compound, space group, case, theory, mean nearest-neighbour distance [Å], geometric slab thickness excluding atomic radii [Å], smallest interatomic separation [Å]
ordered Si0.5Ge0.5O2, P21, "(100) face, film 8.8 angstroms in thickness", PBE, 1.651, 6.899, 1.593